[r2SCAN meta-GGA] TiTa(PO4)3 (R3c) (remark: signs depend on the cell's orientation): electro-optic coefficient r33 = -1.20 pm/V, electro-optic coefficient r22 = 0.79 pm/V, electro-optic coefficient r13 = 0.67 pm/V, electro-optic coefficient r51 = 0.42 pm/V
[r²SCAN and r²SCAN+rVV10] MgCd2ZnSe4 (I-4) (remark: signs depend on the cell's orientation): electro-optic coefficient r63 = 2.87 pm/V, electro-optic coefficient r41 = 2.58 pm/V, electro-optic coefficient r51 = 0.14 pm/V, electro-optic coefficient r13 = 0.12 pm/V
[r2SCAN meta-GGA] Ba2NdAlO5 (P2_1) (remark: signs depend on the cell's orientation): electro-optic coefficient r22 = 5.73 pm/V, electro-optic coefficient r61 = -1.75 pm/V, electro-optic coefficient r12 = -1.68 pm/V, electro-optic coefficient r43 = -1.35 pm/V, electro-optic coefficient r32 = -1.20 pm/V, electro-optic coefficient r52 = -0.99 pm/V
[r²SCAN and r²SCAN+rVV10] In2SnSe5 (P1) (remark: signs depend on the cell's orientation): electro-optic coefficient r61 = -4.23 pm/V, electro-optic coefficient r11 = 3.96 pm/V, electro-optic coefficient r53 = -3.53 pm/V, electro-optic coefficient r23 = 3.38 pm/V, electro-optic coefficient r41 = 3.32 pm/V, electro-optic coefficient r52 = 3.18 pm/V
[r2SCAN meta-GGA] InGa3O6 (Cm) (remark: signs depend on the cell's orientation): electro-optic coefficient r31 = -4.77 pm/V, electro-optic coefficient r21 = -3.29 pm/V, electro-optic coefficient r51 = 2.30 pm/V, electro-optic coefficient r33 = 1.91 pm/V, electro-optic coefficient r13 = 1.79 pm/V, electro-optic coefficient r11 = -1.73 pm/V
[r2SCAN meta-GGA] CuAl3Se5 (P1) (remark: signs depend on the cell's orientation): electro-optic coefficient r31 = -1.12 pm/V, electro-optic coefficient r21 = 1.08 pm/V, electro-optic coefficient r53 = -1.07 pm/V, electro-optic coefficient r41 = 1.03 pm/V, electro-optic coefficient r62 = 1.01 pm/V, electro-optic coefficient r63 = 1.00 pm/V
[r2SCAN meta-GGA] LaScO2S (P4mm) (remark: signs depend on the cell's orientation): electro-optic coefficient r33 = -5.73 pm/V, electro-optic coefficient r51 = 4.53 pm/V, electro-optic coefficient r13 = 3.84 pm/V
[r²SCAN and r²SCAN+rVV10] boron fluoride oxide (Cm) (remark: signs depend on the cell's orientation): electro-optic coefficient r42 = 1.38 pm/V, electro-optic coefficient r62 = 1.30 pm/V, electro-optic coefficient r31 = -0.51 pm/V, electro-optic coefficient r21 = 0.49 pm/V, electro-optic coefficient r23 = 0.49 pm/V, electro-optic coefficient r53 = -0.44 pm/V
[r2SCAN meta-GGA] Sn2IF3 (C222_1) (remark: signs depend on the cell's orientation): electro-optic coefficient r41 = -2.96 pm/V, electro-optic coefficient r52 = -0.85 pm/V, electro-optic coefficient r63 = 0.03 pm/V
[r²SCAN and r²SCAN+rVV10] sodium tetraphenylboron (I-42m) (remark: signs depend on the cell's orientation): electro-optic coefficient r63 = 0.17 pm/V, electro-optic coefficient r41 = 0.03 pm/V
[r²SCAN and r²SCAN+rVV10] CdZnTeSe (Cc) (remark: signs depend on the cell's orientation): electro-optic coefficient r23 = -3.88 pm/V, electro-optic coefficient r13 = 3.88 pm/V, electro-optic coefficient r42 = -3.76 pm/V, electro-optic coefficient r51 = 3.74 pm/V, electro-optic coefficient r11 = 0.29 pm/V, electro-optic coefficient r31 = 0.25 pm/V
[r2SCAN meta-GGA] silver gallate (Pna2_1) (remark: signs depend on the cell's orientation): electro-optic coefficient r33 = 16.3 pm/V, electro-optic coefficient r23 = -3.69 pm/V, electro-optic coefficient r42 = -1.76 pm/V, electro-optic coefficient r13 = -0.83 pm/V, electro-optic coefficient r51 = 0.13 pm/V